OFR2 run on TiRhAs in P-62m, (10-10) surface, 22.3 Å film finished: E_vac − EF = 3.87 eV
r2SCAN+D3(BJ)-ATM+SOC run on CaPtAl in Pnma, (100) surface, 7.1 Å film finished: E_vac − EF = 4.16 eV
WC run on tetragonal BaPdP(100) surface in #109, slab thickness = 4.4 Å finished: E_vac − EF = 1.31 eV
DFT-PBEsol run on tetragonal BaAg2Sn2(100) surface in #139, slab thickness = 7.2 Å finished: E_vac − EF = 3.78 eV
DFT-r2SCAN run on tetragonal Sr5CaZn4(110) surface in #123, slab thickness = 8.2 Å finished: E_vac − EF = 2.72 eV
DFT-r2SCAN run on orthorhombic SrBiAs(001) surface in #63, slab thickness = 10.8 Å finished: E_vac − EF = 3.69 eV
DFT-HSE06 run on In10Sn4Bi in I4/m, (100) surface, 11.2 Å film finished: E_vac − EF = 4.10 eV
vdW-DF2 run on Y4PdZn2Al, (10-10) surface slab, roughly 7 Å in thickness, a {211} face of the cubic parent, outermost aluminum substituted with tin finished: E_vac − EF = 2.84 eV
HSE06+D3(BJ) run on rhombohedral LuHCl in #166, free-standing 2D crystal, 1 ML (remark: doubtful) finished: E_vac − EF = 2.83 eV
WC run on tetragonal Rh2Co3(101) surface in #139, slab thickness = 10.3 Å finished: E_vac − EF = 4.38 eV
mBEEF run on orthorhombic Sr2Ni3(110) surface in #64, slab thickness = 6.7 Å finished: E_vac − EF = 2.79 eV
DFT-r2SCAN run on monoclinic TaNbCo2(010) surface in #11, slab thickness = 7.8 Å finished: E_vac − EF = 4.44 eV
DFT-r2SCAN run on cubic CaPtP(001) surface in #198, slab thickness = 9.3 Å finished: E_vac − EF = 3.92 eV
vdW-DF-C09 run on Sc4Au2AgGa in R-3m, (11-20) surface, 11.9 Å film finished: E_vac − EF = 3.40 eV
DFT-r2SCAN run on GaAlAsSb in Cm, (010) surface, 5.3 Å film finished: E_vac − EF = 4.42 eV
DFT-HSE06 run on Mg4PdBi, (001) surface slab, ca. 10 Å thick, in the ordered crystal's own setting, outermost Mg sites occupied by Zn finished: E_vac − EF = 3.86 eV
DFT-HSE06 run on tetragonal iridium monoboride (IrB) in #129, (100) surface plane, slab thickness = 4.3 Å finished: E_vac − EF = 5.17 eV
DFT-r2SCAN run on orthorhombic MnCoB2(010) surface in #26, slab thickness = 11.9 Å finished: E_vac − EF = 4.11 eV
DFT (LDA) run on rhombohedral tantalum ditelluride (TaTe2) in #160, free-standing 2D crystal, 1 ML finished: E_vac − EF = 5.22 eV
DFT-HSE06 run on tetragonal MgNi2Si2(100) surface in #139, slab thickness = 9.5 Å finished: E_vac − EF = 4.58 eV
DFT-HSE06 run on Co3Pt3Ni2 in Immm, (100) surface, 9.1 Å film finished: E_vac − EF = 4.55 eV
DFT-r2SCAN run on tetragonal Rh4Ni(101) surface in #139, slab thickness = 7.9 Å finished: E_vac − EF = 4.47 eV
DFT-HSE06 run on rhombohedral La4InGa3(11-20) surface in #166, slab thickness = 5.3 Å (remark: doubtful: the cells may differ in a second way, such as a distortion that only some of them made, so their differences needn't come from the stated change) finished: E_vac − EF = 2.92 eV
DFT-PBEsol run on hexagonal DyCuSn(11-20) surface in #186, slab thickness = 4.5 Å finished: E_vac − EF = 3.81 eV
DFT-r2SCAN run on hexagonal CrIr2(10-10) surface in #189, slab thickness = 18.5 Å (remark: doubtful) finished: E_vac − EF = 5.01 eV
r2SCAN+SOC run on full-Heusler ScPd2Sn(110) surface, slab thickness = 11.5 Å finished: E_vac − EF = 3.99 eV
DFT-r2SCAN run on rhombohedral scandium monoxide (ScO) in #166, (11-20) surface plane, slab thickness = 9.8 Å finished: E_vac − EF = 2.71 eV
MS-PBEl run on Mg8Bi in I4/mmm, (001) surface, 8.9 Å film finished: E_vac − EF = 3.72 eV
DFT-r2SCAN run on tetragonal Y2ScGe2(100) surface in #127, slab thickness = 14.5 Å finished: E_vac − EF = 3.09 eV
DFT-HSE06 run on orthorhombic Nb2WRuO8(010) surface in #65, slab thickness = 10.3 Å finished: E_vac − EF = 3.91 eV
HSE12s run on orthorhombic W4Mo4Cr(110) surface in #69, slab thickness = 8.0 Å finished: E_vac − EF = 4.07 eV
vdW-DF3-opt2 run on monoclinic Ba6NO3F2(010) surface in #12, slab thickness = 11.7 Å finished: E_vac − EF = 2.47 eV